Simulation summary

BeIn2GeN4 (No. 31) / r2SCAN+rVV10 / volume 12.1 Å³ per atom
TlBaVO4 (No. 62) / G₀W₀@r2SCAN / calculated band gap by G0W0 5.49 eV